Relaxed structures from a DFT study of ZrCp(NMe2)3 adsorbed on bare β-Si3N4(0001)

They can include metastable forms and reference structures, such as a clean host or a free molecule. Learned potentials proposed many of the starting structures, and made any amorphous part.

A slab (C11H41N63Si45Zr), relaxed in r2SCAN+rVV10 with the first 60 atoms held:
161
Lattice="13.1581 0 0 -6.5791 11.3953 0 0 0 31" pbc="T T F"
H 10.907 0.976 5
H 6.859 1.361 5
H 1.971 1.461 5
H 4.328 4.775 5
H 0.28 5.159 5
H 8.55 5.26 5
H -2.251 8.573 5
H 6.859 8.957 5
H 1.971 9.058 5
H 4.546 1.866 5.36
H -0.657 2.727 5.36
H 9.268 3.005 5.359
H -2.033 5.664 5.36
H 5.922 6.525 5.36
H 2.689 6.803 5.359
H 4.546 9.463 5.36
H -0.657 10.323 5.36
H -3.89 10.602 5.359
N 8.772 0 6.197
Si 10.487 0.212 6.197
Si 7.731 1.379 6.197
Si 1.52 2.207 6.197
N -0.203 2.392 6.197
N 4.609 2.426 6.197
N 8.752 2.779 6.197
N 2.193 3.798 6.197
Si 3.908 4.011 6.197
Si 1.152 5.177 6.197
Si 8.099 6.006 6.197
N -1.97 6.225 6.197
N 6.376 6.191 6.197
N 2.173 6.577 6.197
N -4.386 7.597 6.197
Si -2.672 7.809 6.197
Si 7.731 8.975 6.197
Si 1.52 9.804 6.197
N -0.203 9.989 6.197
N 4.609 10.023 6.197
N -4.406 10.375 6.197
N 4.386 0 7.649
N 10.985 1.02 7.649
N 1.97 1.372 7.649
N 6.782 1.406 7.649
Si 5.059 1.591 7.649
Si -1.152 2.42 7.649
Si 9.251 3.586 7.649
N -2.193 3.799 7.649
N 4.406 4.818 7.649
N 0.203 5.205 7.649
N 8.549 5.171 7.649
Si -1.52 5.389 7.649
Si 5.427 6.218 7.649
Si 2.672 7.384 7.649
N 4.386 7.597 7.649
N -2.173 8.617 7.649
N 1.97 8.969 7.649
N 6.782 9.003 7.649
Si 5.059 9.188 7.649
Si -1.152 10.017 7.649
Si -3.908 11.183 7.649
N 8.757 0.008 9.097
Si 10.484 0.21 9.099
Si 7.736 1.405 9.065
Si 1.52 2.215 9.097
N -0.212 2.348 9.119
N 4.645 2.417 9.108
N 8.744 2.815 9.108
N 2.208 3.811 9.093
Si 3.928 3.993 9.065
Si 1.179 5.2 9.061
Si 8.073 5.997 9.066
N -1.924 6.205 9.12
N 6.348 6.165 9.109
N 2.165 6.627 9.121
N 8.772 7.579 9.095
Si -2.668 7.773 9.06
Si 7.734 8.972 9.099
Si 1.487 9.817 9.062
N -0.242 9.956 9.12
N 4.651 10.037 9.119
N -4.44 10.402 9.111
N 10.831 1.085 10.546
N 6.763 1.295 10.514
N 2.112 1.477 10.537
N 4.321 4.886 10.517
N 0.247 5.1 10.531
N 8.651 5.213 10.518
N -2.285 8.628 10.529
N 6.804 8.835 10.549
N 2.033 9.057 10.534
Si 5.03 1.569 10.628
Si -1.125 2.336 10.631
Si 9.28 3.573 10.631
Si -1.476 5.361 10.639
Si 5.424 6.252 10.632
Si 2.672 7.435 10.64
Si 5.12 9.248 10.628
Si -1.199 9.99 10.636
Si -3.989 11.207 10.613
N -2.138 3.759 10.677
N 4.39 7.663 10.675
N -2.252 11.365 10.666
Si 7.908 1.425 11.745
Si 3.858 3.827 11.746
Si 1.398 5.291 11.75
Si 7.963 6.147 11.747
Si -2.691 7.535 11.749
Si 1.285 9.953 11.753
Si 10.48 0.222 12.006
N -0.127 1.945 12
Si 1.547 2.179 12.012
N 4.646 2.457 12.006
N 8.692 2.796 11.999
N 6.383 6.138 12.008
N -1.872 6.192 12.047
N 2.153 6.672 12.046
Si 7.726 8.994 12.007
N -0.289 9.915 12.048
N 4.962 10.301 11.994
N -4.821 10.558 11.971
N 2.187 3.841 12.172
N -4.341 7.584 12.172
N 2.144 11.362 12.172
H 3.512 0.066 13.219
H 11.163 2.982 13.199
H 5.102 8.13 13.204
Zr 13.114 0.023 13.275
N 10.946 0.896 13.591
N 1.926 1.443 13.611
N 6.956 9.085 13.627
C 3.188 0.758 13.985
C 10.82 2.321 13.985
C 5.789 8.261 14.03
H 3.977 1.492 14.14
H 9.776 2.551 14.191
H 6.125 7.273 14.346
H -4.205 9.422 14.295
H 3.755 10.423 14.436
H 0.8 3.028 14.496
C 10.235 0.096 14.633
H 9.174 0.352 14.639
C 1.746 2.504 14.636
H 2.559 3.231 14.579
C -5.093 8.87 14.605
H 8.32 7.81 14.659
H 3.022 0.215 14.921
H 11.406 2.476 14.889
H 5.268 8.748 14.853
H 10.663 0.324 15.602
H 1.764 2.047 15.622
H 7.777 9.211 15.592
H -5.471 11.382 15.618
C 0.032 0.073 15.812
H -0.143 2.302 16.247
C -0.416 1.292 16.494
H 6.178 9.339 16.507
C 6.021 10.397 16.622
C 11.898 0.965 17.52
C 5.236 10.936 17.604
H 11.385 1.669 18.161
H 4.655 10.377 18.325

A slab (C11H41N63Si45Zr), relaxed in r2SCAN+rVV10 with the first 60 atoms held:
161
Lattice="13.1581 0 0 -6.5791 11.3953 0 0 0 31" pbc="T T F"
H 10.907 0.976 5
H 6.859 1.361 5
H 1.971 1.461 5
H 4.328 4.775 5
H 0.28 5.159 5
H 8.55 5.26 5
H -2.251 8.573 5
H 6.859 8.957 5
H 1.971 9.058 5
H 4.546 1.866 5.36
H -0.657 2.727 5.36
H 9.268 3.005 5.359
H -2.033 5.664 5.36
H 5.922 6.525 5.36
H 2.689 6.803 5.359
H 4.546 9.463 5.36
H -0.657 10.323 5.36
H -3.89 10.602 5.359
N 8.772 0 6.197
Si 10.487 0.212 6.197
Si 7.731 1.379 6.197
Si 1.52 2.207 6.197
N -0.203 2.392 6.197
N 4.609 2.426 6.197
N 8.752 2.779 6.197
N 2.193 3.798 6.197
Si 3.908 4.011 6.197
Si 1.152 5.177 6.197
Si 8.099 6.006 6.197
N -1.97 6.225 6.197
N 6.376 6.191 6.197
N 2.173 6.577 6.197
N -4.386 7.597 6.197
Si -2.672 7.809 6.197
Si 7.731 8.975 6.197
Si 1.52 9.804 6.197
N -0.203 9.989 6.197
N 4.609 10.023 6.197
N -4.406 10.375 6.197
N 4.386 0 7.649
N 10.985 1.02 7.649
N 1.97 1.372 7.649
N 6.782 1.406 7.649
Si 5.059 1.591 7.649
Si -1.152 2.42 7.649
Si 9.251 3.586 7.649
N -2.193 3.799 7.649
N 4.406 4.818 7.649
N 0.203 5.205 7.649
N 8.549 5.171 7.649
Si -1.52 5.389 7.649
Si 5.427 6.218 7.649
Si 2.672 7.384 7.649
N 4.386 7.597 7.649
N -2.173 8.617 7.649
N 1.97 8.969 7.649
N 6.782 9.003 7.649
Si 5.059 9.188 7.649
Si -1.152 10.017 7.649
Si -3.908 11.183 7.649
Si 7.757 1.379 9.043
N 8.795 0.004 9.122
Si 10.528 0.203 9.129
Si 1.496 2.197 9.096
N -0.231 2.376 9.131
N 4.631 2.417 9.098
N 8.732 2.81 9.096
N 2.184 3.786 9.122
Si 3.901 3.993 9.055
Si 1.148 5.198 9.135
Si 8.06 6.021 9.058
N -1.937 6.203 9.11
N 6.347 6.19 9.109
N 2.152 6.612 9.116
N -4.38 7.604 9.134
Si -2.646 7.779 9.067
Si 7.734 8.998 9.065
Si 1.513 9.803 9.075
N -0.217 9.947 9.106
N 4.665 10.028 9.128
N -4.409 10.393 9.09
N 6.793 1.269 10.473
N 4.342 4.852 10.495
N 8.578 5.238 10.515
N -2.216 8.607 10.537
N 6.79 8.922 10.531
N 2.051 9.037 10.539
N 10.934 1.073 10.608
N 1.977 1.354 10.551
Si 5.083 1.577 10.595
Si -1.164 2.447 10.624
Si 9.196 3.614 10.591
N 0.208 5.096 10.617
Si -1.502 5.371 10.624
Si 5.388 6.236 10.626
N 4.37 7.623 10.636
Si -1.139 9.997 10.632
Si -3.873 11.159 10.586
N -2.173 11.384 10.581
N 10.922 3.794 10.656
Si 2.646 7.371 10.665
Si 5.04 9.222 10.684
Si 7.903 1.41 11.718
Si 3.886 3.782 11.71
Si 7.956 8.982 11.733
Si 7.878 6.112 11.778
Si -2.754 7.573 11.76
Si 1.381 9.979 11.764
N 8.519 2.877 11.947
Si 1.514 2.203 11.953
N 4.712 2.429 11.989
N -2.055 6.159 12.007
N 6.304 6.16 12.049
N 2.094 6.604 12.023
N -0.206 9.988 12.037
N -4.254 10.252 11.957
Si 10.602 0.193 12.071
N -0.178 2.404 12.068
N 2.258 3.756 12.138
Si 1.228 5.216 12.063
N 4.737 10.117 12.075
N 8.788 0.033 12.225
N 8.739 7.541 12.271
H -6.253 11.262 12.793
H 9.525 2.83 13.236
H 11.115 3.342 13.229
N 1.672 1.37 13.542
H 3.596 0.516 13.641
C 0.818 0.183 13.705
N 10.936 1.23 13.689
C 10.473 2.634 13.801
N 0.563 4.921 13.813
H -0.125 6.938 13.867
H -1.402 5.731 13.975
H -5.198 10.763 14.147
C 2.992 1.238 14.191
H 3.508 2.192 14.165
Zr -0.259 2.413 14.209
C -0.39 5.962 14.287
H 2.234 6.152 14.318
H -0.011 0.339 14.446
H 9.218 0.227 14.459
H 2.551 4.418 14.451
C 1.805 5.191 14.616
C 10.255 0.413 14.735
H 10.359 2.924 14.844
H 4.184 10.847 14.826
H 2.877 0.911 15.223
H -0.338 6.051 15.373
H 10.26 0.933 15.687
H 1.555 5.233 15.674
H 2.059 3.161 16.276
C 1.059 2.779 16.4
H 1.377 0.579 16.452
C 0.706 1.421 16.488
C -0.127 3.539 16.53
C -0.688 1.331 16.645
H -0.203 4.611 16.554
C -1.204 2.644 16.678
H 11.92 0.413 16.762
H 10.926 2.925 16.848

The free adsorbate (C11H23N3Zr), relaxed in r2SCAN+rVV10:
38
C11H23N3Zr
Zr -0.004 -0.002 0.222
C 0.274 -1.14 2.53
C -1.057 -0.662 2.503
C -1.015 0.75 2.493
C 0.341 1.146 2.513
C 1.139 -0.024 2.538
H 0.573 -2.177 2.541
H -1.945 -1.276 2.495
H -1.869 1.41 2.466
H 0.708 2.161 2.518
H 2.219 -0.051 2.554
C 1.421 -2.673 -0.245
N 0.289 -1.856 -0.625
C -0.623 -2.585 -1.48
H 1.116 -3.58 0.302
H 1.99 -3.002 -1.127
H 2.113 -2.115 0.394
H -0.125 -2.915 -2.404
H -1.467 -1.954 -1.759
H -1.014 -3.488 -0.985
C 1.571 2.539 -0.383
N 1.477 1.123 -0.664
C 2.612 0.66 -1.431
H 2.455 2.79 0.225
H 1.638 3.124 -1.313
H 0.685 2.893 0.153
H 2.69 1.197 -2.388
H 3.562 0.819 -0.897
H 2.515 -0.403 -1.652
C -3.073 0.33 -0.258
N -1.733 0.681 -0.673
C -1.769 1.69 -1.714
H -3.659 -0.065 -1.101
H -3.624 1.199 0.137
H -3.058 -0.438 0.517
H -2.317 1.329 -2.597
H -2.278 2.606 -1.375
H -0.76 1.955 -2.03
